r²SCAN+rVV10 run on C₈H₁₀O₅ (No. 4) finished: shear modulus G = 8.2 GPa, Young modulus = 21.0 GPa, Poisson ratio = 0.29, mass density = 1.63 g cm⁻³, bulk modulus −V(∂P/∂V) = 16.4 GPa, universal anisotropy index (5G_V/GR + KV/KR − 6) = 0.65
r²SCAN run on Ca3Ga2Si4 (C2/m) finished: shear modulus G = 39.1 GPa, Young modulus = 96.7 GPa, Poisson ratio = 0.24, mass density = 3.27 g cm⁻³, bulk modulus −V(∂P/∂V) = 54.3 GPa, universal anisotropy index (5G_V/GR + KV/KR − 6) = 0.70
r²SCAN run on AlPb₂Zr₅ (No. 140) finished: shear modulus G = 55.5 GPa, Young modulus = 142 GPa, Poisson ratio = 0.28, mass density = 8.33 g cm⁻³, bulk modulus −V(∂P/∂V) = 106 GPa, universal anisotropy index (5G_V/GR + KV/KR − 6) = 0.14
r²SCAN run on Ag₂AsSbSe₄ (No. 74) finished: shear modulus G = 23.7 GPa, Young modulus = 63.6 GPa, Poisson ratio = 0.34, mass density = 6.67 g cm⁻³, bulk modulus −V(∂P/∂V) = 67.0 GPa, universal anisotropy index (5G_V/GR + KV/KR − 6) = 0.28